Zn at the Σ3 (111) symmetric tilt boundary about [1-10] in bcc Mo, replacing Mo, 1.45 solute atoms per nm² by DFT (r2SCAN) → smallest distance between an zinc atom and any molybdenum atom 2.46 angstrom, Bader charge q_B of the Zn impurity -0.47 e, grain boundary expansion relative to the clean boundary, measured along the boundary normal -0.07 angstrom
a-In–Ga–Zn–O with cation ratio In:Ga:Zn = 2:1:1, O atom (bonded to 2 In, 1 Ga and 1 Zn; to 1 In, 1 Ga and 1 Zn without the defect; 3.18 Å from the defect) at an O vacancy (charge 0; the missing O was bonded to 2 In and 2 Zn; nearest metals Zn at 1.6 Å, Zn at 1.9 Å, In at 2.1 Å, In at 2.5 Å and Ga at 3.4 Å) by DFT (r2SCAN) (remark: not checked against measurements; a learned potential made the glass; with the core hole its sign may differ) → initial-state oxygen 1s core-electron binding energy minus its mean value in the film without defects 0.14 eV, initial-state ΔBE(O 1s) vs. the same atom without the defect 0.07 eV
gaseous NiCl2(NCMe), name: (acetonitrile)dichloronickel by ωB97X-D3(BJ) → centre-to-ligand Ni–Cl distance 2.132 angstrom, R_Ni–N 1.999 angstrom, chlorine–nickel–chlorine angle 155 °, Cl–Ni–N valence angle 102 °
TiN in Fm-3m, Nb_Ti at the (111) CTB with a cation twin plane by PBEsol on r2SCAN geometries (remark: not checked against measurements) → E_seg at the site nearest the fault plane, negative for binding -0.496 eV
NiAl in Pm-3m, Au on Al's site by RPBE on r2SCAN geometries (remark: not checked against measurements) → solution energy of Au relative to bulk Au and bulk Al 1.31 eV
amorphous SiBCN containing 8 atomic percent hydrogen (modeled as Si28B24N54C8H10), reaction B-N + H2 → B-H + H-N of one molecule with one B-N bond, at one 1.46 Å bond picked as typical, with the attacked B bonded to 2 N and 1 C, and the leaving N to 2 B and 1 Si at angles of 113° and 137° to the bond, with the molecule beside it, before it reacts by r2SCAN+rVV10 (remark: the glass is a bond-switching model) → Bader charge on the attacked B atom 2.10 e, partial charge (Bader) on the leaving N -2.26 e, partial charge (Bader) on the attacking H of the molecule -0.01 e, Bader charge on the transferred H atom 0.01 e
unsupported (100) nanosheet comprising 8 cationic layers of t-HfO2 (P42/nmc), indexed with a = 3.6 Å, b = 3.6 Å, c = 5.2 Å, clean slab biaxially strained by -3% by r2SCAN+rVV10 (remark: not checked against measurements; the film left that phase as it relaxed, and what it became depends on the search) → separation of cation layers 1 and 2 (layer 1 outermost, mean of the two faces) 1.839 angstrom, separation of cation layers 2 and 3 (layer 1 outermost, mean of the two faces) 2.007 angstrom, separation of cation layers 3 and 4 (layer 1 outermost, mean of the two faces) 2.011 angstrom, separation of cation layers 4 and 5 (layer 1 outermost, mean of the two faces) 1.969 angstrom
low-density amorphous InGaZnO4 (5.24 g/cm³), Zn atom (bonded to 5 O; to 4 O without the defect; 3.79 Å from the defect) at an O vacancy (charge +2; the missing O was bonded to 1 In, 2 Ga and 1 Zn; nearest metals Ga at 1.9 Å, Ga at 2.0 Å, Zn at 2.1 Å, In at 2.5 Å and Zn at 3.7 Å) by LAK on r2SCAN geometries (remark: such values missed their lab check; a learned potential made the glass; includes a lasting rearrangement of the glass) → ⁶⁷Zn C_Q -27.8 MHz
monoclinic ZrO2 in P21/c, C_O–H_i complex, charge +1, at a 3-fold site of O, C1 symmetry, local vibrational mode: the 3rd highest of 3, mainly a stretch of O-C by RPBE at r2SCAN's lattice (remark: its lab check passed, but had no case like this) → harmonic wavenumber 854 1/cm
a-SiO2 with a surface OH coverage of 4.1 per nm², bis(ethylcyclopentadienyl)ruthenium adsorbed on a full inhibitor layer of butanoic acid (bound by nPrCOOH + OH* → C4H7O2* + H2O; 3.4 per nm²), lateral cell area: 1.45 nm² by rev-vdW-DF2//r2SCAN+rVV10 (remark: not checked against measurements; one patch of a glass that a learned potential made; the slab has a lower form) → molecular E_ads, negative for exothermic adsorption -0.80 eV
gaseous SnOCl, name: chlorooxotin by ωB97M-V//ωB97X-D3(BJ) → O(2p) character of the attached electron's orbital at the anion's equilibrium geometry 71 %, Sn(5s) character of the attached electron's orbital at the anion's equilibrium geometry 10 %, Cl(3p) character of the attached electron's orbital at the anion's equilibrium geometry 9 %, Sn(5p) character of the attached electron's orbital at the anion's equilibrium geometry 7 %, RMS radius of the excess-electron orbital in the relaxed anion 1.8 angstrom
[Zn(CHN4)(H2O)5]⁺(aq), octahedral, singlet, ligand bound by 1 ring N; ligand, in any protonation state: tetrazolate by ωB97M-V/SMD//B3LYP-D4 with no outer waters → ligand ring N–Zn Wiberg bond order 0.18, minimum Zn–water Wiberg bond order 0.10, maximum Zn–OH₂ Wiberg bond index 0.11